DFT results

compound & space group & case & method & result \\
\hline
rhombohedral CoCu & R$\bar{3}$m & (11$\bar{2}$0) surface, 7.4 Å film & r²SCAN+rVV10 & density of states within about 0.2 eV of the Fermi energy 0.611 states/eV per atom; spin polarization around the Fermi energy -42.14 %; maximum spin magnetic moment on a single atom 2.099 Bohr magnetons \\
tetragonal MnNbO$_{4}$ & I$\bar{4}$m2 & (1 0 0) surface, 5.8 Å film & AM05 & density of states within about 0.2 eV of the Fermi energy 0.144 states/eV per atom; spin polarization around the Fermi energy 95.66 %; maximum spin magnetic moment on a single atom 3.968 Bohr magnetons \\
tetragonal Y$_{2}$Pt$_{2}$Sn & P4/mbm & (1 0 0) surface, 7.6 Å film & HISS+SOC & density of states within about 0.2 eV of the Fermi energy 0.491 states/eV per atom \\
TiV2Mo & F-43m & - & GGA-PBEsol & density of states within about 0.2 eV of the Fermi energy 1.764 states/eV per atom; ⟨v$_{F}$⟩ 3.618 10⁵ m/s \\